Calculated properties

r²SCAN gives an In atom (bonded to 5 O at 2.04 to 2.14 Å) in low-density amorphous InGaZnO₄ (5.24 g/cm³) (defect-free, melt-quenched sample 4) (remark: such values missed their lab check, which had only other elements; a learned potential made the glass) a quadrupole coupling C_Q of ¹¹⁵In of 213 MHz and a field-gradient asymmetry η of 0.49.